Computed values

| Crystal | Case | Theory | Remark | Equilibrium length of the product's newly created Al-Si bond [Å] |
|---|---|---|---|---|
| 4H-SiC(0001) with one hydrogen atom on every top Si atom | reaction Si-H* + AlMe3 → Si-AlMe2* + CH4 (ligand exchange on a hydrogen-ended surface), 0.98 nm² cell | r2SCAN+rVV10 | on the hexagonally stacked one of this polytype's two terraces | 2.53 |